DFT results

* Zn$_{2}$GeSiN$_{4}$ (Pc, no. 7): PBEsol minimum first-shell coordination distance d$_{min}$ of Zn 2.012 Å, longest Zn–neighbour distance in the first coordination sphere 2.050 Å